First-principles data

CuScS₂ (P6₃mc, #186) by r2SCAN => formation enthalpy -1.49 eV per atom
Zn(OH)₂·H₂O (P1, #1) by PBEsol => formation enthalpy -1.18 eV per atom
Y₂O₂Te (yttrium oxytelluride) (I4/mmm, #139) by r²SCANh => formation enthalpy -3.29 eV per atom
Ba₂ZrTe₂Se₂ (I4/mmm, #139) by r²SCAN+rVV10 => formation enthalpy -1.90 eV per atom
P₄Se₃ (tetraphosphorus triselenide) (R3m, #160) by rev-vdW-DF2 => formation enthalpy 0.00 eV per atom
ordered Mg₀.₂₅Zn₀.₇₅Se (P4̄3m, #215) by r2SCAN => formation enthalpy -0.99 eV per atom
Al₈Si₁₅As₉ (P4̄m2, #115) by r2SCAN => formation enthalpy -0.28 eV per atom
NiTe2O5 (Pnma) by r²SCAN+U => formation enthalpy -1.20 eV per atom